DFT results

Compound; Space group; System; Method; Remark; Result
Sn6Ge14As; Cm, monoclinic; close pair; DFT-PBEsol; -; density of electronic states g(E) within roughly 0.4 eV on either side of the Fermi level 0.139 states/eV per atom
YGaAl2; P4/mmm; neutral Y interstitial, 32-atom cell; vdW-DF2; -; density of electronic states g(E) within roughly 0.4 eV on either side of the Fermi level 0.428 states/eV per atom
Sb4Te4SeS3; P1, triclinic; -; hybrid DFT (HSE06); doubtful: this method may have relaxed the cell to another structure than the given one; calculated energy band gap 1.31 eV
ZnGeWO6; P-31c, trigonal; -; DFT-PBEsol; -; formation energy from the elements -1.78 eV atom⁻¹
Mn5Al (100); Cmmm, orthorhombic; 3.9 Å film; hybrid DFT (HSE06); -; calculated energy band gap 0.00 eV
LiCrP2O7; P21; As substituting for O (site 1 of 7), 1 in 28; SOGGA; -; "net magnetic moment of the simulation cell (spin only) 11 Bohr magnetons; largest atomic spin magnetic moment 2.787 Bohr magnetons"
HfZr3Sb2P2; P3m1, trigonal; neutral Hf on the Sb site (next to 3 Hf and 3 Zr), 32-atom cell, from the pure elements; r²SCAN+SOC; doubtful: it includes the strain energy of another functional's geometry; E_f 4.93 eV
zinc-blende beryllium polonide (110); F-43m, cubic; 8.2 Å film; TASK; -; electron affinity 2.35 eV
Nb2Pt9Au; P4/mmm; neutral Pt vacancy (site 4 of 4), 24-atom cell; HSE12s; -; density of electronic states g(E) within roughly 0.4 eV on either side of the Fermi level 0.329 states/eV per atom
CaLaInSn; F-43m, cubic; neutral Sn interstitial, 32-atom cell, from the pure elements; PET-MAD-S 1.6 (machine-learned potential); -; E_f 1.05 eV
GaAl2N2P; P3m1, trigonal; -; PET-OMAD-S (machine-learned potential); without LO-TO splitting; highest phonon wavenumber at q = 0 (without LO–TO splitting) 705 cm⁻¹
Mg3RhGa2; Immm, orthorhombic; -; DFT-PBEsol; -; formation energy from the elements -0.34 eV atom⁻¹
SrScAs; I4/mmm, tetragonal; Ba replacing Sr, 1 in 10; hybrid DFT (HSE06); -; density of electronic states g(E) within roughly 0.4 eV on either side of the Fermi level 0.781 states/eV per atom
C15 TiCr2; -; Sb replacing Ti, 25% Sb; DFT-PBEsol; -; density of electronic states g(E) within roughly 0.4 eV on either side of the Fermi level 0.708 states/eV per atom
Si8C7Ge; F-43m, cubic; -; N12-SX; -; "calculated maximum gap around the Fermi energy 0.293 eV; calculated energy of the lowest unoccupied state relative to the highest occupied state 0.293 eV"
MnFe2CoNi2 (110); P4/mmm, tetragonal; 3.4 Å film; DFT (LDA); -; net magnetic moment μ 2.03 μB/atom
Hf2ZrCo2Si3; Cmcm; neutral Si vacancy (next to 3 Co, 4 Hf, 1 Si and 1 Zr), 48-atom cell; SG4; -; density of electronic states g(E) within roughly 0.4 eV on either side of the Fermi level 0.755 states/eV per atom
Zr2Pd2Cu2GaAl; P-4m2; -; DFT (r2SCAN); -; density of electronic states g(E) within roughly 0.4 eV on either side of the Fermi level 0.393 states/eV per atom
Co2Al5; P63/mmc, hexagonal; Zn replacing Co (6-fold site), 1 in 8; PET-OMat-S (machine-learned potential); -; substitution energy 2.23 eV
In2Ga5As2Sb5; Imm2, orthorhombic; P replacing As, 1 in 4; MACE-MPA-0 (machine-learned potential); -; substitution energy -0.01 eV
VPtB (100); Cmcm, orthorhombic; 9.3 Å film; DFT-PBEsol; -; calculated energy band gap 0.00 eV
Mn2ZnC; P63/mmc; (10-10) surface, 7.3 Å film; PBEsol+DMFT; -; "max. long-lived d moment (PM state) 3.357 Bohr magnetons; largest equal-time local magnetic moment of any d shell 3.553 Bohr magnetons"
Sr6Rh2Ag; P-31m, trigonal; Pd replacing Rh, 25% Pd; DFT (r2SCAN); -; "lattice constant a 7.489 Å; cell parameter along the c axis 7.285 Å; mean dopant–neighbour distance over the 6 closest atoms 3.023 Å; atomic volume change ΔΩ/Ω0 1.066 %"
CsNaTe (100); P4/nmm, tetragonal; 5.2 Å film; DFT-PBEsol; -; IP 2.95 eV
ScAlGe; -; (100) film, about 8 Å thick (on the ordered crystal's own axes), with In for the outermost Al; SCAN+rVV10; -; density of electronic states g(E) within roughly 0.2 eV on either side of the Fermi level 0.448 states/eV per atom
Nb2W3Si3C8; P3m1, trigonal; Ga replacing Si (site 1 of 3), 8.33% Ga; HISS+SOC; -; density of electronic states g(E) within roughly 0.4 eV on either side of the Fermi level 0.302 states/eV per atom
CsPdTe (010); C2/m, monoclinic; 9.1 Å film; DFT-PBEsol; -; electron affinity 4.03 eV
SrSnS3; Cmcm; -; hybrid DFT (HSE06); -; "calculated maximum gap around the Fermi energy 1.142 eV; calculated energy of the lowest unoccupied state relative to the highest occupied state 1.142 eV"
Hf2ZnN; -; (11-20) film, about 10 Å thick (on the ordered crystal's own axes); hybrid DFT (HSE06); -; density of electronic states g(E) within roughly 0.2 eV on either side of the Fermi level 0.360 states/eV per atom
corundum-type indium sesquioxide; R-3c, rhombohedral; -; DFT-PBEsol; -; median optical transition energy E_med 6.989 eV
RaCd2Sb2 (11-20); P-3m1, trigonal; 12.0 Å film; hybrid DFT (HSE06); -; calculated energy band gap 0.88 eV
La2PbSnO6; R3, rhombohedral; N replacing O (3-fold site), 1 in 24; DFT (r2SCAN); -; "lattice constant a 6.032 Å; cell parameter along the c axis 15.27 Å; avg. dopant–NN distance 2.130 Å; atomic volume change ΔΩ/Ω0 -1.306 %"